Crystal, Symmetry, Case, Method, Result
zinc-blende SiGe, F-43m, -0.5% uniaxial strain along [110], rSCAN, "energy relative to the unstrained cell 0.267 meV/atom; uniaxial stress, positive in tension -0.804 GPa"
ordered In0.2Ga0.8As0.4Sb0.6, #44, ε_biax = +2% in the (001) plane, DFT-LDA, "energy relative to the unstrained cell 5.821 meV/atom; mean in-plane stress, positive in tension 1.704 GPa"